Computed values

| formula | case | theory | result |
|---|---|---|---|
| magnesia (MgO) | titanium dopant on a magnesium site complexed with an oxygen vacancy (Ti_{Mg}–V_{O}), charge 0, spin 1, about C4v symmetry, nucleus: Mg with 5 O at 2.09 to 2.11 Å, 4.08 Å from the atom with the most spin | r2SCAN on HSE06 geometries | CQ(²⁵Mg) 1.66 MHz; Voronoi atomic spin population ρ -0.047 electrons |
| aluminum nitride (AlN) | carbon dopant on a nitrogen site complexed with a magnesium dopant on an aluminum site (C_{N}–Mg_{Al}), charge -1, spin 1/2, about C3v symmetry, nucleus: Mg with 3 N at 2.01 to 2.02 Å and 1 C at 2.16 Å, part of the defect, 2.16 Å from the atom with the most spin | hybrid DFT (HSE06) | CQ(²⁵Mg) 14.1 MHz; η_EFG 0.00; Voronoi atomic spin population ρ 0.083 electrons; net s-electron spin within the atom's projector augmented-wave sphere 0.006 electrons; integrated p spin density inside the atomic PAW sphere 0.019 electrons; d-projected spin magnetization within the atom's PAW sphere 0.007 electrons |